First-principles data

Crystal, Space group, Case, Method, Remark, IP [eV]
EuHBr (100), P4/nmm, 4.1 Å thick film, r2SCAN meta-GGA, -, 3.28
Ba2Se3 (010), Cmc21, 17.6 Å thick film, HSE06 hybrid DFT, -, 4.63
Ga4TeSeS2, -, 2D slab, AM05, doubtful, 5.24
orthorhombic LaS2 (100), -, 4.0 Å thick film, HSE06 hybrid DFT, -, 6.70
RaSb2O6, P-31m, "(10-11) surface, 11.0 Å film", r2SCAN meta-GGA, doubtful: the cell isn't fully relaxed, 6.97
MoTlOI4, C2, "2D slab, 3 ML", r2SCAN+rVV10, not the ground state, 5.63
CsAgBr2, -, "thin (100)-oriented layer, thickness: approx. 10 Å", DFT-LDA, -, 5.59
CoTeI, C2/m, "2D slab, 3 ML", LDA+U, -, 4.83
CuSbS, Pnma, "(010) surface, 5.9 Å film", HSE06 hybrid DFT, -, 5.38
Bi2Se2Te, R3m, "2D slab, layer number N = 1", r2SCAN+D3(BJ), doubtful, 5.63
Mg2ZnS2Se (110), Cmc21, 12.0 Å thick film, HISS, -, 7.43
AsNbO4, P-1, "2D slab, 2 ML", r2SCAN+D3(BJ)-ATM, -, 6.57
TlAu3O6, C2/m, "2D slab, 2 ML", rVV10, -, 6.80
MnGa2O4 (110), C2/m, 8.6 Å thick film, N12, not the ground state, 4.16
Bi2Sb2Se3Te3, P2/m, "sheet, 2 layers", HSE06+D3, -, 5.40
KErTe2 (11-20), R-3m, 4.4 Å thick film, DFT (PBEsol), -, 5.11
K4AgCl5 (100), I4, 14.3 Å thick film, N12-SX, -, 5.89
SbTeCl, P3m1, "2D slab, layer number N = 1", LDA+SOC, doubtful, 6.80
Rb3Na2AuSb2 (11-20), R-3m, 11.5 Å thick film, r2SCAN meta-GGA, -, 2.70
Cd2ZnSe3 (110), Cmc21, 8.2 Å thick film, PBEsol+D3, -, 5.86
B2NP, Pmn21, "(100) surface, 10.0 Å film", MS0, -, 5.60
AlSiCN (11-20), P3m1, 9.3 Å thick film, r2SCAN meta-GGA, -, 5.38
Ge5Si (10-10), P-62m, "11.9 Å slab, dangling bonds saturated with H", TM, -, 4.41
Sr2ZnGeN, P21/m, "(010) surface, 7.5 Å film", HISS, -, 2.74